{"formula": "CrMnB8", "sg": "C2/m", "case": "+1% biaxial strain in the (001) plane", "xc": "PBEsol", "longest distance from B to its first shell of neighbours [Å]": 2.211, "strain normal to the (001) plane [%]": -0.516}
{"formula": "MgAl3B8", "sg": "Pmmm", "case": "biaxial ε_∥ = +3.6%, (001) plane", "xc": "PBEsol", "longest distance from B to its first shell of neighbours [Å]": 1.827, "strain normal to the (001) plane [%]": -0.467}
{"formula": "Ni3B", "sg": "Pnma", "case": "-1.2% [010] uniaxial strain", "xc": "r2SCAN", "longest distance from B to its first shell of neighbours [Å]": 2.245, "mean transverse strain [%]": 0.422}
{"formula": "Zn4SbB3O10", "sg": "Cm", "case": "+1% [100] uniaxial strain", "xc": "PBE", "longest distance from B to its first shell of neighbours [Å]": 1.398, "mean transverse strain [%]": -0.316}
{"formula": "AlB3N4", "sg": "Imm2", "case": "pressure: 2 GPa", "xc": "PBE+D3(BJ)", "longest distance from B to its first shell of neighbours [Å]": 1.568, "change in volume [%]": -5.220}
{"formula": "CoB", "sg": "Pnma", "xc": "LDA", "longest distance from B to its first shell of neighbours [Å]": 2.109}
{"formula": "Al2B2N3Sb", "sg": "Amm2", "xc": "PBEsol", "longest distance from B to its first shell of neighbours [Å]": 1.460}
{"formula": "α-BiB3O6", "sg": "C2", "xc": "PBE", "longest distance from B to its first shell of neighbours [Å]": 1.506}
{"formula": "AlBNSb", "sg": "Pmm2", "case": "at 3 GPa", "xc": "PBE+D3(BJ)", "longest distance from B to its first shell of neighbours [Å]": 1.513, "change in volume [%]": -5.461}
{"formula": "GaAl2BN4", "sg": "Pmm2", "xc": "rev-vdW-DF2", "longest distance from B to its first shell of neighbours [Å]": 1.476}
{"formula": "FeCoNi2B4", "sg": "Pm", "case": "-1.2% [100] uniaxial strain", "xc": "PBE", "longest distance from B to its first shell of neighbours [Å]": 1.814, "mean transverse strain [%]": 0.397}
{"formula": "Ga2InBAs4", "sg": "Pm", "case": "biaxial ε_∥ = +2.4%, (001) plane", "xc": "r2SCAN", "longest distance from B to its first shell of neighbours [Å]": 2.333, "strain normal to the (001) plane [%]": -1.279}
{"formula": "RuB4", "sg": "Pnnm", "case": "+1.2% [100] uniaxial strain", "xc": "PBE", "longest distance from B to its first shell of neighbours [Å]": 2.229, "mean transverse strain [%]": -0.414}
{"formula": "VMnAl2B2", "sg": "Amm2", "xc": "PBEsol", "longest distance from B to its first shell of neighbours [Å]": 1.725}
{"formula": "Ga2B2N3As", "sg": "Pmm2", "case": "at 2 GPa", "xc": "rVV10", "longest distance from B to its first shell of neighbours [Å]": 1.692, "change in volume [%]": -6.072}
{"formula": "B6N5P", "sg": "Cm", "case": "biaxial ε_∥ = -0.8%, (001) plane", "xc": "rev-vdW-DF2", "longest distance from B to its first shell of neighbours [Å]": 1.467, "strain normal to the (001) plane [%]": 1.235}